Within r2SCAN+rVV10, non-polar orthorhombic (Pbcn) HfO2 with Al on 12.5% of the cation sites and compensating vacancies on 3.12% of the O sites (clamped to the polar phase's (001) plane at 0% biaxial strain, in its own lowest orientation, one quasi-random Hf28Al4O62 cell) is found to have a cell volume normalized per cation site of 36.03 Å^3 and a mean in-plane stress (tensile positive) of 6.3 GPa.

Within r2SCAN+rVV10, Al0.75Sc0.25N in the layered hexagonal phase constrained to stay flat, with As replacing 4.17% of the anions (zero external stress, random alloy modelled by one Al36Sc12N46As2 SQS) is found to have a cell volume normalized per cation site of 22.09 Å^3 and a c/a axial ratio of 1.273.